DFT results

compound	symmetry	functional	remark	alloy formation enthalpy from the I4/mmm parent compounds Ti2Pd and V2Pd [meV/atom]
Pd3Ti2V4	Fmm2	HSE	doubtful: it includes the strain energy of another functional's geometry	33.53